{"formula": "pristine Ru(0001)", "case": "ordered monolayer of the carboxylic acid C9H18O2 (R-COOH → RCOO* + ½ H2, R = octyl), molecular coverage 4.54 nm⁻², 2 per periodic cell", "xc": "rev-vdW-DF2", "remark": "this kind of calculation missed its lab check; such changes were mostly too negative", "ΔΦ [eV]": -1.52}
{"formula": "EtSH adsorbed on aminated monoclinic HfO2(001), with 3.8 bridging NH2 and 3.8 bridging OH per nm²", "case": "molecular adsorbate, areal density 0.95 nm⁻²", "xc": "HSE06-D3//r2SCAN+rVV10", "remark": "not checked against measurements; the surface is metastable, as it has a lower form", "E_slab+ads − E_slab − E_ads,free [eV]": -0.78}
{"formula": "gas-phase ion-pair formation e⁻ + BMeBr → BMe⁺ + Br⁻ + e⁻", "xc": "B2GP-PLYP-D3(BJ)//ωB97X-D3(BJ)", "remark": "not checked against measurements", "thermochemical threshold at 0 K [eV]": 8.72}
{"formula": "metal-ferroelectric-metal stack of (001)-oriented P4mm PbZr₀.₅Ti₀.₅O₃ and Al(001) electrodes at zero bias", "case": "17 cation planes thick, ending in PbO, ordered alloy, fcc Al strained to fit the film, abrupt single-domain model", "xc": "PBEsol with a finer k-mesh on r2SCAN+rVV10 geometries", "remark": "the same calculation in r2SCAN+rVV10 missed its lab check; an electrode reconstructed; includes any change in the interface's bonding", "switching-induced shift of the electron injection barrier (P away from minus toward the electrode) [eV]": 0.63}
{"formula": "gas-phase reaction C6H5NH2 + SiF(OSiH3)3 → HF + Si(OSiH3)3(NHC6H5)", "case": "second reactant: a molecular model of a fluoride; surface modeled: silica", "xc": "ωB97X-D3(BJ)", "first reactant's reacting H–N bond length [Å]": 1.01, "Mayer bond order of the reacting H-N bond in the first reactant": 0.98, "length of the silicon–fluorine bond that reacts in the second reactant [Å]": 1.58, "BO_Mayer(Si–F) of the reacting bond in reactant 2": 1.22, "second reactant's Hirshfeld charge on the reaction-site silicon atom [e]": 0.63}
{"formula": "Si DB (Ge, O and Si back bonds) + F near the interface of HfO₂/SiO₂ with Si₀.₅Ge₀.₅(001) pseudomorphic to Si", "case": "0.6 Å into the Si₀.₅Ge₀.₅ from interface 1, its upper (001) face against SiO₂", "xc": "DFT (r2SCAN)", "remark": "one site in one model; the site was built around H, so may be tight; a lower structure may be missing; not checked against measurements", "defect passivation energy with a reservoir of F₂ molecules and a mid-gap Fermi level in Si₀.₅Ge₀.₅ (negative for an exothermic reaction) [eV]": -5.30, "passivation reaction energy (negative if exothermic) from HF, releasing 1/2 H2 (Fermi level at mid-gap of Si0.5Ge0.5) [eV]": -2.48}
{"formula": "the gas-phase reaction Fe(cod)(CO)3 → Fe(cod)(CO)2 + CO", "case": "cod: 1,5-cyclooctadiene", "xc": "PBE0-D3(BJ)", "Fe-C bond distance to the departing ligand in the reactant complex [Å]": 1.761, "overall Wiberg-Mayer bond order between the leaving ligand and the rest of the complex": 0.86, "relaxed force constant of the bond that breaks [N/m]": 313, "sum of Bader atomic charges over the leaving ligand in the reactant [e]": -0.22, "bond snapping energy (electronic, unrelaxed fragments) [kJ/mol]": 215}
{"formula": "bare NiSi(010), in the setting Pnma, whose b is the shortest axis", "case": "surface Ni atom (bonded to 4 Si, and to F of the adsorbate; 0.1 Å above the adsorbate-free surface's top heavy atom) beside intact adsorbed WF6, coverage 0.89 per nm²", "xc": "r2SCAN on r2SCAN+rVV10 geometries", "remark": "the thin slab distorts; the surface is metastable, as it has a lower form; partly dissociated, with a bond stretched by over 18%; at best metastable, as a reacted form is lower", "Ni Bader charge (ground state) [e]": -0.33, "Bader charge on Ni in the core-hole state, including the charge of the hole [e]": 0.05}
{"formula": "amorphous In-Ga-Zn-O (In:Ga:Zn = 3:1:1)", "case": "In atom (bonded to 6 O; to 5 O without the defect; 2.62 Å from the defect) at interstitial H (charge -1; as a hydroxyl; nearest metals In at 2.6 Å, In at 2.6 Å, In at 3.2 Å, Ga at 3.3 Å and Zn at 3.7 Å)", "xc": "LAK on r2SCAN geometries", "remark": "such values missed their lab check, which had only other elements; a learned potential made the glass; metals trap two of the electrons, and in HSE06 such forms are almost never as stable as charge +1", "¹¹⁵In nuclear quadrupole coupling constant (C_Q) [MHz]": -270}
{"formula": "the reaction SiBr3I* → SiBr2I* + Br* on Si-terminated TaSi2(10-12)", "xc": "RPBE//rev-vdW-DF2", "remark": "the reactant is unbound in this method, so this means little", "activation energy (E_a) relative to the adsorbed reactant state [eV]": 0.52}
{"formula": "CHCNH₂* → CCNH₂* + H* on Co(0001)", "xc": "RPBE//rev-vdW-DF2", "activation energy (E_a) relative to the adsorbed reactant state [eV]": 1.01, "apparent activation energy relative to the gas-phase reactant [eV]": -1.10}
{"formula": "low quartz (SiO₂)", "case": "C at the O position neighboring F at an interstitial site, minimum-energy configuration at every charge state", "xc": "hybrid DFT (HSE06)", "remark": "not checked against measurements", "change in defect formation energy at -1.5% volumetric strain under hydrostatic deformation, charge state -1, Fermi level at the VBM [meV]": 60, "change in defect formation energy at +1.5% volumetric strain under hydrostatic deformation, charge state -1, Fermi level at the VBM [meV]": -59, "E_form(ε_biax = -2%) − E_form(ε_biax = 0), (001) plane, q = -1, E_F = E_V [meV]": 198, "E_form(ε_biax = +2%) − E_form(ε_biax = 0), (001) plane, q = -1, E_F = E_V [meV]": -176, "formation energy at -1% strain under [100] uniaxial stress relative to the unstrained crystal, charge state -1, energetically most favourable orientation, Fermi level at the valence band maximum [meV]": 24, "formation energy at +1% strain under [100] uniaxial stress relative to the unstrained crystal, charge state -1, energetically most favourable orientation, Fermi level at the valence band maximum [meV]": -76}
{"formula": "4H-SiC (P63mc) with N on 0.781% of the C sites (3.8×10²⁰ cm⁻³)", "case": "periodic array of neutral dopants, site beside 4 Si (hexagonal), at the undoped r2SCAN lattice, site symmetry 3m, no spin-orbit coupling", "xc": "LAK on r2SCAN geometries", "remark": "not checked against measurements", "calculated undoped host band gap [eV]": 3.008}
{"formula": "a-Ta₂O₅ (4.7 OH/nm²)", "case": "MoCl5 adsorbed on a full inhibitor layer of acetic acid (bound by AcOH + OH* → C2H3O2* + H2O; 3.9 per nm²), cell footprint 1.27 nm², gas pressure set to 10 Pa", "xc": "transition-state theory on rev-vdW-DF2//r2SCAN+rVV10", "remark": "not checked against measurements; one patch of a glass that a learned potential made; the slab has a lower form; with estimated vibrations", "base-10 logarithm of the equilibrium fractional coverage of the intact adsorbate at 400 °C, without reactions": -4.5}
{"formula": "Si adatom on Cu(100)", "xc": "RPBE", "remark": "the same calculation in r2SCAN+rVV10 missed its lab check on barriers", "lowest hopping diffusion barrier [eV]": 0.868, "energy barrier for the exchange mechanism with a surface atom [eV]": 0.494}
{"formula": "rutile MgF₂", "case": "C at the F position", "xc": "r2SCAN with HSE06 band edges", "remark": "the host's gap may be too narrow", "(2+/+) level relative to the valence band maximum [eV]": 3.96, "(2+/+) level's depth below the conduction band minimum [eV]": 5.51, "(+/0) level relative to the valence band maximum [eV]": 4.22, "(+/0) level's depth below the conduction band minimum [eV]": 5.25, "(0/-) level relative to the valence band maximum [eV]": 7.24, "(0/-) level's depth below the conduction band minimum [eV]": 2.23}
{"formula": "gaseous BiMe2(hmds)", "case": "hmds: bis(trimethylsilyl)amido", "xc": "PBE0-D3(BJ)", "total dipole moment [D]": 1.40, "energy of the highest-lying occupied molecular orbital [eV]": -6.29, "calculated E_LUMO − E_HOMO [eV]": 5.72, "vibrational zero-point energy [kJ/mol]": 789.4, "standard molar entropy S°_m(298 K) [J/(mol K)]": 645, "strongest IR band position (harmonic) [cm-1]": 980}
{"formula": "wurtzite GaN", "sg": "P63mc", "case": "Gd on Ga's site, neutral", "xc": "PBEsol (partly with r2SCAN force constants) + T-matrix", "remark": "not checked against measurements; from a small supercell, whose images affect the defect strongly", "phonon-scattering resonance frequency f_res [THz]": 2.5}
{"formula": "O vacancy near the interface of SiO₂ on both polar faces of 4H-SiC", "case": "2.5 Å into amorphous SiO₂ from interface 2 (C face, (000-1), of 4H-SiC), site bonded to 2 Si", "xc": "TASK", "remark": "one site in one model; one charge is only metastable; the same calculation in HSE06 missed its lab check", "Fermi level above the 4H-SiC VBM at which charge states +1 and 0 have equal formation energy [eV]": -0.46, "Fermi level above the 4H-SiC VBM at which charge states 0 and -1 have equal formation energy [eV]": 3.64, "Fermi level above the 4H-SiC VBM at which charge states -1 and -2 have equal formation energy [eV]": 3.87}
{"formula": "gas-phase reaction GeF2Cl2 → GeFCl2 + F", "xc": "PBE0-D3(BJ)", "BDE_298 [kJ/mol]": 487.0, "molar reaction entropy Δ_rS_m at 298 K and 1 bar [J/(mol K)]": 151}
{"formula": "dissociation of IrO(acac)* into Ir(acac)* and O* on Ir(111)", "case": "acac: acetylacetonate", "xc": "optB88-vdW//rev-vdW-DF2", "remark": "the same calculation in rev-vdW-DF2 missed its lab check", "activation energy (E_a) relative to the adsorbed reactant state [eV]": 0.60}
{"formula": "two-dimensional MoS₂ monolayer", "case": "one impact of a neutral 15 eV Ar atom, incident along the normal, aimed at a point 0.1 Å from the middle of the widest gap between the top atoms, on a line that passes 1.73 Å from S at the top and 1.87 Å from S at the top, slab at 0 K", "xc": "r2SCAN molecular dynamics", "remark": "one trajectory, not a mean", "final KE of the retained atoms (t = 182 fs) [eV]": 4.99, "potential-energy increase ΔE_p in the final frame, at 182 fs [eV]": 4.17, "total energy absorbed by the damping that represents the bulk at the final time of 182 fs [eV]": 0.23}
{"formula": "gaseous HfOI2", "case": "name: diiodooxohafnium", "xc": "binary-encounter-Bethe (BEB) theory on Hartree-Fock orbitals with an ωB97M-V threshold", "remark": "not checked against measurements; Hartree-Fock's electronic state may differ from DFT's", "k_iz (Maxwellian, T_e = 2 eV) [m³/s]": 5.4e-16, "k_iz (Maxwellian, T_e = 3 eV) [m³/s]": 4.4e-15, "k_iz (Maxwellian, T_e = 5 eV) [m³/s]": 2.7e-14, "k_iz (Maxwellian, T_e = 10 eV) [m³/s]": 1.2e-13}
{"formula": "oxygen vacancy near the a-SiO₂/a-InGaZnO₄ interface", "case": "distance to interface 1 = 4.2 Å, in a-InGaZnO₄, nearest neighbors 1 × Ga, 2 × In", "xc": "HISS", "remark": "one site in one model; a metastable level in HSE06; the glass itself may hold the carrier; a nearby site is lower; a lower state of another sort isn't counted; a lower structure may be missing; the same calculation in HSE06 missed its lab check", "ε(+2/+1) − E_VBM, a-InGaZnO₄ [eV]": 3.21}
{"formula": "the reaction BHF* → BH* + F* on Rh(211)", "xc": "rev-vdW-DF2", "remark": "not checked against measurements", "reaction energy E_rxn, non-interacting separate adsorbates [eV]": -0.38}
{"formula": "CH₃ adsorbed on an aluminum-terminated γ-TiAl(110) slab", "xc": "RPBE//rev-vdW-DF2", "remark": "the same calculation in rev-vdW-DF2 missed its lab check", "chemisorption or physisorption energy (negative if bound) [eV]": -1.57, "formation energy referenced to gas-phase CH₄ and H₂ [eV]": 0.80}
{"formula": "metal-ferroelectric-metal stack of (001)-oriented P4mm PbTiO₃ and Pt(001) electrodes at zero bias", "case": "17 cation planes thick, ending in TiO2, fcc Pt strained to fit the film, abrupt single-domain model, with Hf in place of all the outermost cations at its top interface, polarized toward the top interface", "xc": "TASK on r2SCAN+rVV10 geometries", "remark": "the same calculation in HSE06 missed its lab check", "Φ_n (P pointing away from the interface) [eV]": 1.36, "Φ_n (P pointing toward the interface) [eV]": 1.95, "Schottky barrier for holes Φ_Bp (P away from the contact) [eV]": 1.23, "Schottky barrier for holes Φ_Bp (P toward the contact) [eV]": 0.64}
{"formula": "AlAs", "sg": "F-43m", "case": "coherent twin boundary on (111), rotation-type twin, compressed by 3% perpendicular to the fault plane, constant-stress enthalpy including the work term", "xc": "PBEsol on r2SCAN geometries", "electron potential energy discontinuity at the fault, positive if higher on the cation-face side [eV]": 0.036}
{"formula": "gaseous Ta(NMe2)4", "case": "name: tetrakis(dimethylamido)tantalum", "xc": "ωB97M-V//ωB97X-D3(BJ)", "remark": "not checked against measurements; the ion is at best metastable", "electron affinity E(optimized neutral) − E(optimized anion) [eV]": -0.28, "vertical detachment energy of the anion [eV]": 0.94}
{"formula": "wurtzite BeO with Mg on 41.7% of the cation sites", "case": "stress-free, one quasi-random Be28Mg20O48 cell", "xc": "r2SCAN+rVV10", "density (ρ) [g/cc]": 2.986, "effective frequency of polar phonons polarized perpendicular to c [cm-1]": 496, "effective polar phonon frequency along the c axis [cm-1]": 478}
{"formula": "InAs", "sg": "F-43m", "case": "interstitial Na at the coherent twin boundary on (111), ortho-twin, in the +1 charge state", "xc": "HSE06 on r2SCAN geometries", "remark": "not checked against measurements", "minimum segregation energy over sites in the planar fault, for the side of the polar fault on which the defect has the lower energy, negative if bound to the fault [eV]": -0.259}
{"formula": "gas-phase dipolar dissociation e⁻ + Mo(C₆H₆)₂ → Mo(C₆H₆)⁻ + C₆H₆⁺ + e⁻", "xc": "ωB97M-V//ωB97X-D3(BJ)", "remark": "not checked against measurements", "thermochemical threshold at 0 K [eV]": 12.06}